First-principles data

| Formula | Space group | System | Theory | Result |
|---|---|---|---|---|
| orthorhombic In4AuCoSr2 | #38 | - | GGA-PBEsol | average DOS within approximately ±0.2 eV of the Fermi level 0.614 states/eV per atom |
| Nb2Os3Sn2 | R3m | -3% uniaxial strain along [0001] | r²SCAN | median optical transition energy E_med 2.885 eV; energy relative to the unstrained structure 15.32 meV atom⁻¹; uniaxial stress σ (positive in tension) -9.281 GPa |
| rhombohedral Cd2Cu2Pd | #166 | - | GAM | atomic volume 17.1 Å³ per atom |
| trigonal PtRu7W2 | #156 | - | SevenNet-0 (machine-learned potential) | atomic volume 14.7 Å³ per atom |